According to PBEsol, beta-cobalt aluminide (on the lattice of CoFe) has a mean nearest-neighbour distance of 2.433 Å and an Al-site bond length averaged over the 8 nearest neighbours of 2.433 Å.
According to PBE, Mn₂FeCuSb₂ (space group No. 160) has a magnetization M of 1.17 Bohr magnetons per atom.
According to PBEsol, Cs₂NiO₂ (space group No. 139) (-0.8% biaxial strain in the (001) plane) has a perpendicular strain ε⊥ along the (001) normal of 0.555 %.
At the r2SCAN+rVV10 level, MoReS₄ (space group No. 8) (remark: doubtful: it includes the strain energy of another functional's geometry) shows a ΔEf of -0.73 eV per atom.